Calculated properties

NbAl3 intermetallic [No. 139], Mo(Al), the lowest of the inequivalent sites, rich limits set by the pure elements or spontaneous vacancies, ignoring other compounds
functional: RPBE on r²SCAN geometries
remark: not checked against measurements
Mo impurity formation energy in the Nb-rich limit, referenced to bulk Mo: 1.38 eV
Mo impurity formation energy in the Al-rich limit, referenced to bulk Mo: 1.94 eV

RuTi intermetallic [No. 221], N(i), most stable site, N next to 2 Ru and 4 Ti, N taken from N2 gas
functional: PBEsol on rescaled r²SCAN geometries
remark: not checked against measurements
E_sol (no ZPE): -0.39 eV
zero-point-corrected dissolution energy (zero-point term from r²SCAN): -0.37 eV

tantalum nitride (Ta2N) [No. 162], Be(N), the lowest of the inequivalent sites, rich limits set by the pure elements or spontaneous vacancies, ignoring other compounds
functional: PBEsol on r²SCAN geometries
remark: not checked against measurements
Be impurity formation energy in the Ta-rich limit, referenced to bulk Be: 0.95 eV
Be impurity formation energy in the N-rich limit, referenced to bulk Be: 4.12 eV

titanium carbide (TiC) [No. 225], V_Ti–I complex, I next to 6 C, including the vacancy's formation, I taken from HI with release of H2, removed Ti referred to the pure element
functional: RPBE on rescaled r²SCAN geometries
remark: not checked against measurements
E_sol (no ZPE): 9.93 eV
zero-point-corrected dissolution energy (zero-point term from r²SCAN): 9.96 eV

tungsten nitride (WN) [No. 221], In(N), rich limits set by the pure elements or spontaneous vacancies, ignoring other compounds
functional: optB86b-vdW on r²SCAN geometries
remark: not checked against measurements
In impurity formation energy in the W-rich limit, referenced to bulk In: 4.61 eV
In impurity formation energy in the N-rich limit, referenced to bulk In: 5.70 eV

PtAl2 intermetallic [No. 225], Nb(Al), rich limits set by the pure elements or spontaneous vacancies, ignoring other compounds
functional: PBEsol on r²SCAN geometries
remark: not checked against measurements
Nb impurity formation energy in the Pt-rich limit, referenced to bulk Nb: 0.21 eV
Nb impurity formation energy in the Al-rich limit, referenced to bulk Nb: 1.51 eV

NiAl [Pm-3m], La on Al's site
functional: RPBE on r²SCAN geometries
remark: not checked against measurements
dissolution energy of La with elemental bulk La and Al as reference states: 3.56 eV

ZrN [Fm-3m], interstitial Ga
functional: optB86b-vdW on r²SCAN geometries
remark: not checked against measurements; it pushes an atom of N off its site
solution energy of Ga relative to bulk Ga: 8.16 eV